Simulation summary

Conduction electrons in GeSb$_2$Te$_4$ [R3m] was studied in r2SCAN + spin-orbit coupling (remark: The undoped crystal's own electrons and holes change the coefficient by 10 μV/K or more up to 10¹⁹ per cm³ at 300 K, up to 10²⁰ at 600 K and up to 10²⁰ at 900 K, and the second set's often at heavier doping and lower temperature too. Those values, of which some even have their sign reversed, hang on the overlap, and on giving electrons and holes the same relaxation time. r2SCAN can close a real gap. HSE06 gives these bands no gap), where its peak τ-scaled power factor σS²/τ at room temperature equals 19 ×10¹⁰ W/(m K² s), its peak τ-scaled power factor σS²/τ at 600 K equals 48 ×10¹⁰ W/(m K² s) and its peak τ-scaled power factor σS²/τ at 900 K equals 72 ×10¹⁰ W/(m K² s).
Holes in Sc2OSe2 [C2/m] was studied in HSE06 + spin-orbit coupling, where its (S²σ/τ)_max at room temperature subject to abs(S) ≥ 100 μV/K equals 3.8 ×10¹⁰ W/(m K² s) and its (S²σ/τ)_max at T = 600 K subject to abs(S) ≥ 100 μV/K equals 20 ×10¹⁰ W/(m K² s).
Electrons in RuGa3 [P42/mnm] was studied in HSE06 + spin-orbit coupling, where its (S²σ/τ)_max at room temperature subject to abs(S) ≥ 100 μV/K equals 5.8 ×10¹⁰ W/(m K² s).
Holes in C9H9Br2CuN2 [C2/m] was studied in r2SCAN + spin-orbit coupling (remark: The undoped crystal's own electrons and holes change the coefficient by 10 μV/K or more up to 10¹⁹ per cm³ at 300 K, up to 10²¹ at 600 K and up to 10²¹ at 900 K, and the second set's often at heavier doping and lower temperature too. Those values, of which some even have their sign reversed, hang on the gap, and on giving electrons and holes the same relaxation time. r2SCAN usually makes a gap too narrow. HSE06 gives these bands a gap of 1.19 eV; The holes are so heavy that they may hop rather than move in bands, which the calculation assumes), where its peak τ-scaled power factor σS²/τ at room temperature equals 5.5 ×10¹⁰ W/(m K² s), its peak τ-scaled power factor σS²/τ at 600 K equals 4.5 ×10¹⁰ W/(m K² s) and its peak τ-scaled power factor σS²/τ at 900 K equals 1.5 ×10¹⁰ W/(m K² s).